Computed values

When SiH4 adsorbed on amorphous SiO₂ with a methylated surface, used as a model of SiOCH, having 2.8 Si-CH₃ and 1.4 OH per square nanometer (1.45 nm² supercell) is calculated with HSE06-D3(BJ)//r2SCAN+rVV10 (remark: not checked against measurements; one patch of a glass that a learned potential made; the slab may have a lower form), the molecular ΔE_ads (negative for binding) is -0.39 eV.